Computed values

crystal, symmetry, theory, theoretical minimum direct band gap [eV], theoretical density [g/cm³], energy relative to competing phases [meV atom⁻¹]
Cs3Cu3P2, R-3m, hybrid DFT (HSE06), 2.06, 4.58, -55